## adsorption structure of PH3 on dehydrated a-SiO2 bearing 1.4 free OH nm⁻² and strained, surface-exposed silicon atoms, molecularly adsorbed at 0.69 per nm²
HSE06-D3//r²SCAN+rVV10 results
remark: the same calculation in r2SCAN+rVV10 missed its lab check; one small patch, and a learned potential made the glass; the surface is metastable, as it has a lower form
E_ads (negative for stable adsorption): -0.72 eV

## CO adsorbed on Mo(110) precovered with 5.3 C per nm², 1.12 nm² cell
rev-vdW-DF2 results
remark: this method missed its lab check on clean surfaces; the surface itself rearranges; the layer has a lower arrangement that the search missed
adsorption energy (negative values indicate binding): -2.19 eV
adsorption energy penalty vs. the clean surface (positive = weaker binding): -0.21 eV

## octafluorocyclobutane adsorbed on fluorinated monoclinic HfO2(-111), with 18.3 F per nm², coverage 0.76 per nm², intact
RPBE-D3//r²SCAN+rVV10 results
remark: not checked against measurements; the surface is metastable, as it has a lower form
E_ads (negative for stable adsorption): -0.13 eV

## SO2 adsorbed on clean Si(100)-(2×2), primitive cell, buckled dimers, molecularly adsorbed at 0.85 per nm²
HSE06-D3//r²SCAN+rVV10 results
remark: the same calculation in r2SCAN+rVV10 missed its lab check
E_ads (negative for stable adsorption): -2.90 eV

## MeSH adsorbed on β-Si3N4(0001) with 6.0 F and 6.0 NH per nm², molecularly adsorbed at 0.67 per nm²
rev-vdW-DF2//r²SCAN+rVV10 results
remark: not checked against measurements
E_ads (negative for stable adsorption): -0.39 eV

## AlMe2F adsorbed on hydroxylated α-Al2O3(0001), with 15.3 bridging OH per nm², molecularly adsorbed at 0.73 per nm²
HSE06-D3//r²SCAN+rVV10 results
remark: not checked against measurements; counts from the monomer, though the vapour can be largely dimers
E_ads (negative for stable adsorption): -2.09 eV

## adsorbed H2O on Ru(10-11)
r²SCAN+rVV10//rev-vdW-DF2 results
remark: the same calculation in rev-vdW-DF2 missed its lab check
adsorption energy (negative values indicate binding): -0.78 eV

## HF on a Ge(100)-(2×1) slab whose dimer atoms each carry one H, molecularly adsorbed at 0.78 per nm²
RPA@PBEsol//r²SCAN+rVV10 results
remark: not checked against measurements
E_ads (negative for stable adsorption): -0.12 eV

## Co(CO)4 adsorbate on the Al/Co-terminated CoAl(110) facet
r²SCAN+rVV10//rev-vdW-DF2 results
remark: the same calculation in rev-vdW-DF2 missed its lab check; some starts fell apart, so it may be short-lived; the slab's lower magnetic state isn't used
adsorption energy (negative values indicate binding): -4.07 eV
ΔE_form (ref. Co(s), CH4(g), H2O(g), H2(g)): 5.75 eV